Ge2 Rh2 Th1 (I4/mmm) was studied in r2SCAN, where its transport spin polarisation Pt (negative for minority spin) equals 0.0 %.
Ca3 Ga2 Zn2 (Immm) was studied in r²SCAN+rVV10, where its transport spin polarisation Pt (negative for minority spin) equals 0.0 %, its √⟨v_F²⟩ equals 5.61 10⁵ m/s, its ωp,min over all directions equals 1.85 eV, its ρλ figure of merit equals 18.0 10⁻¹⁶ Ω m², its ρλ along the best axis equals 10.7 10⁻¹⁶ Ω m² and its worst-axis ρλ product equals 57.5 10⁻¹⁶ Ω m².
Nb1 P1 S1 (Immm) was studied in r2SCAN, where its transport spin polarisation Pt (negative for minority spin) equals 0.0 %, its ωp,min over all directions equals 1.72 eV, its ωp (maximum over directions) equals 3.10 eV, its ρλ figure of merit equals 23.3 10⁻¹⁶ Ω m², its lowest principal value of the ρλ tensor equals 18.1 10⁻¹⁶ Ω m² and its worst-axis ρλ product equals 48.1 10⁻¹⁶ Ω m².
PrMoC2 (Pnma) was studied in r2SCAN, where its transport spin polarisation Pt (negative for minority spin) equals 0.0 %, its ωp,min over all directions equals 2.62 eV, its ωp (maximum over directions) equals 2.81 eV, its ρλ figure of merit equals 28.1 10⁻¹⁶ Ω m², its ρλ along the best axis equals 26.0 10⁻¹⁶ Ω m² and its worst-axis ρλ product equals 30.8 10⁻¹⁶ Ω m².